Simulation summary

CoZnO₂ (P3m1) by LDA -> magnetization M 0.68 μ_B/atom
LaCoO₃ (lanthanum cobaltite) (Imma) by PBE -> magnetization M 0.31 μ_B/atom; vs experiment: LaCoO3 (phase not stated): saturation moment per atom 0.12 μB (10 K, tensile-strained epitaxial film on LSAT(110), magnetization curve)
BaAgVF₇ (C2) by r2SCAN -> magnetization M 0.10 μ_B/atom
Mn2PBr (P3m1) by PBEsol (remark: not the ground state) -> magnetization M 1.76 μ_B/atom